Computed values

## SnI2O3S2 in P3121
rev-vdW-DF2 results
volume: 25.6 Å3/atom

## GePd₂ in P4/nmm, (001) biaxial strain, ε = -1.2%
r²SCAN results
unit-cell parameter a: 3.762 Å
length of lattice vector c: 6.482 Å
ρ_calc: 10.33 g cm⁻³
mean distance to the closest neighbouring atom: 2.452 Å
smallest first-neighbour distance of palladium: 2.415 Å
longest Pd bond length in the first coordination shell: 3.035 Å
measured: unstrained GePd2 (Fe2P type, P-62m): density = 10.69 g/cm³ (X-ray density)

## MnO₆Sr₂W in P2₁/c, (100) biaxial strain, ε = +1.6%
HSE06 results
remark: not the ground state
longest W bond length in the first coordination shell: 1.923 Å
lattice strain perpendicular to the (100) planes: -1.220 %

## Ni2InBi3 in Amm2, on the lattice of Ag2InBi3
SOGGA results
density of states within about 0.2 eV of the Fermi energy: 0.798 states/eV per atom

## NiRuSc₄ in I422, at 4 gigapascals
PBEsol results
density of states within about 0.2 eV of the Fermi energy: 1.136 states/eV per atom
polycrystalline shear modulus in the Voigt-Reuss-Hill approximation: 24.62 GPa
aggregate Young's modulus Y (VRH): 68.79 GPa
elastic constant C11: 159.0 GPa
elastic constant C12: 109.3 GPa
elastic constant C13: 69.99 GPa

## Pb2La2ZnW2O12 in R-3
HSE06 results
E_form: -2.34 eV/atom

## BeSe₂ in Pnnm, at 4 gigapascals
SCAN results
volume: 16.9 Å3/atom

## In₂S₄Sc in Imma, [100], [001] shear strain component = +4.5%
PBEsol results
density of states within about 0.4 eV of the Fermi energy: 0.397 states/eV per atom
ΔE vs. the undeformed cell: 3.639 meV/atom
shearing stress: 1.134 GPa

## TiWSe4 in P2/m
rVV10 results
remark: without LO-TO splitting
highest-frequency Γ mode without LO–TO splitting: 300 1/cm

## Hg₂S₇Zn₅ in I4̄m2, (001) biaxial strain, ε = -1%
N12 results
calculated energy band gap: 1.03 eV

## Ir2Pd2CoNi3Si4 in Fmm2, +1.5% shear strain between [010] and [100]
r²SCAN results
mean distance to the closest neighbouring atom: 2.303 Å
smallest first-neighbour distance of cobalt: 2.236 Å
longest Co bond length in the first coordination shell: 2.492 Å

## BO₂SeY in Cmc2₁
SG4 results
Debye temperature from elastic constants: 281.2 K

## dizirconium silicide (Zr₂Si) in P6₃/mmc
OFR2 results
E_form: -0.61 eV/atom
measured: Zr2Si (I4/mcm): formation enthalpy = -210 kJ/mol (298 K)

## AgBGeO₄ in I4̄
HSE06 results
unit-cell parameter a: 4.875 Å
length of lattice vector c: 7.066 Å
ρ_calc: 5.049 g cm⁻³
mean distance to the closest neighbouring atom: 1.641 Å

## BaCuO2 in Cmmm, -0.8% uniaxial strain along [010]
PBEsol results
ΔE vs. the undeformed cell: 0.646 meV/atom
uniaxial stress σ (positive in tension): -1.768 GPa

## Al₆Cu₃PtRu₂ in P4/mmm
r²SCAN results
volume: 13.3 Å3/atom

## As₄MnRh₃ in Pm
r²SCAN results
bulk modulus B_0: 118 GPa

## MnNiPd₆S₈ in P2/m, -0.5% axial strain in the [100] direction
HSE06 results
magnetic moment per atom: 0.30 Bohr magnetons per atom

## NaLiGeTeO6 in R3, -1% biaxial strain in the (0001) plane
HSE06 results
remark: doubtful
hole effective mass (harmonic mean over directions): 4.858 m_0

## moganite (SiO2) in C2/c, +4.5% shear strain between [010] and [001]
r²SCAN results
mean distance to the closest neighbouring atom: 1.612 Å
smallest first-neighbour distance of silicon: 1.610 Å
longest Si bond length in the first coordination shell: 1.623 Å

## Al₃O₂SSc₉ in P3̄m1, at the lattice parameters of Y₉Al₃SO₂
r²SCAN results
mean distance to the closest neighbouring atom: 2.562 Å
mean bond length between the Sc site and its 2 nearest neighbours: 2.426 Å

## Bi₄CdGa₄Se in R3m, at 6 gigapascals
PBEsol+D3 results
calculated energy band gap: 0.00 eV

## GaHgLa in P6₃/mmc
HSE06 results
volume: 25.5 Å3/atom

## CLaSi₂V₂ in P4/mmm
r²SCAN results
volume: 15.5 Å3/atom